Computed values

reduced-density amorphous InGaZnO4 (ρ = 5.24 g cm⁻³), O atom (neighbours Zn at 1.91 Å (which has 3 O), Ga at 1.91 Å (3 O), Zn at 1.92 Å (4 O), Zn at 2.11 Å (4 O); 2.74 Å from the defect) at an O vacancy (charge 0; the missing O was bonded to 1 In, 1 Ga and 1 Zn; nearest metals In at 1.4 Å, Ga at 1.4 Å, Zn at 2.6 Å, Zn at 3.4 Å and Zn at 3.5 Å) by LAK on r²SCAN geometries (remark: such values missed their lab check; a learned potential made the glass) → ¹⁷O quadrupole coupling C_Q (eQV_zz/h) -1.87 MHz, electric field gradient asymmetry parameter 0.74